Calculated properties

cubic diamond (C) was studied in HSE06, where its calculated electronic band gap equals 5.31 eV. When C (Fd-3m) is measured, the band gap is 5.47 eV (diamond, 300 K).
the Cr-Ni compound Cr₃Ni₂ [P4/mmm] was studied in LDA (remark: doubtful: it relaxed to a cell whose proportions differ from the given one's by over 8%), where its total magnetic moment per atom equals 0.07 μB/atom.
magnesium titanium carbide (MgTi₂C) [R-3m] was studied in MS0, where its calculated electronic band gap equals 0.00 eV.
W2GaC [P63/mmc] was studied in PBEsol (remark: without LO-TO splitting), where its highest-frequency Γ mode without LO–TO splitting equals 647 cm-1.
Mg8SeTe7 [Fmm2] (+1.5% biaxial strain in the (100) plane) was studied in TASK (remark: doubtful), where its conduction-band effective mass equals 0.33 m₀.
Within PET-OMAD-S (machine-learned potential), AlAs₃In₅N₃ [P3m1] is found to have a formation energy from the elements of -0.01 eV/atom.
Within PBEsol, sodium copper selenide (NaCuSe) [P6₃/mmc] is found to have an arithmetic mean of the Voigt and Reuss shear moduli of 22.71 GPa, a modulus of elasticity (Hill average) of 58.10 GPa, an elastic stiffness constant C11 of 129.5 GPa, an elastic stiffness constant C12 of 62.34 GPa, an elastic stiffness constant C13 of 16.63 GPa and an elastic stiffness constant C33 of 37.88 GPa.
Within vdW-DF-cx, K2NiF4-type O₄SnSr₂ [I4/mmm] (at p = 1.5 GPa) is found to have a conduction-band effective mass of 0.35 m₀.